Calculated properties

Task: estimate the HSE06 result for a threefold-coordinated Ga atom with one dangling bond and three As neighbours, near the interface between HfO₂ and GaAs(110) (1.0 Å into the GaAs from interface 1, the upper (110) face of GaAs against HfO2, total charge +1, reaction: Ga-H + H on an anion → bare Ga + H2) (remark: one path at one site in one model; not checked against measurements).
Answer: energy of the transition structure minus the summed energies of a lone neutral dangling bond, a gas-phase H₂ molecule and a hole at the GaAs VB maximum -0.56 eV and energy of the final state with respect to the bare neutral dangling bond, a free H₂ molecule and a hole at the GaAs valence band maximum -0.90 eV